When the band of the As-H stretch of AsH2 bonded to Si (2 modes per cell) at the reacting site after the step AsH3(g) → AsH2* + H* (at the two atoms of one dimer (bare Si and bare Si)) on bare silicon (001) surface with a 2×1 reconstruction (cell covering 2.4 square nanometres) is calculated with DFT (PBEsol) (remark: not checked against measurements; the product may have lower forms), the infrared intensity (per cell, field normal to the surface) is 3.6 km/mol. When the band of the torsion of OH bonded to Si (the lower in wavenumber of 2 such; one mode per cell) at the reacting site after the step O-H* + SiMe3(NMe2) → O-SiMe2(NMe2)* + CH4 on amorphous SiO2 with 4.1 OH per nm² (1.5 nm² cell) is calculated with DFT (PBEsol) (remark: not checked against measurements; one small patch, and a learned potential made the glass; the product may have lower forms), the infrared intensity (per cell, field normal to the surface) is 5.2 km/mol. We ran r2SCAN+rVV10 on the band of the symmetric N-H stretch of hydrogen-bonded NH2 bonded to Si (the lower in wavenumber of 2 such; 2 modes per cell) at the reacting site after the step N-MoF5* + N2H4 → N-MoF4(NHNH2)* + HF (earlier: MoF6 binds at N-H and loses F as HF; one surface proton had also moved) on β-Si<sub>3</sub>N<sub>4</sub>(0001) (NH<sub>2</sub>: 6.0 nm⁻², NH: 6.0 nm⁻²) (cell covering 1.5 square nanometres) (remark: not checked against measurements; the product may have lower forms) and found that its infrared intensity (per cell, field normal to the surface) is 16 km/mol.